Computed values

formula & symmetry & system & theory & work function [eV] \\
\hline
Nb8Rh & I4/mmm & (110) surface, 6.8 Å film & r2SCAN+rVV10 & 4.7 \\
orthorhombic Sc$_3$Cu & Pnma, no. 62 & (010) slab, 8.7 Å thin film & r²SCAN & 3.2 \\
EuIn$_4$ & - & (110)-oriented film, ~9 Å thick, outermost In replaced by Sn & HISS & 3.9 \\
monoclinic Ni$_3$GeSi$_2$ & P2$_1$/m, no. 11 & (001) slab, 7.9 Å thin film & GGA-PBEsol & 4.7 \\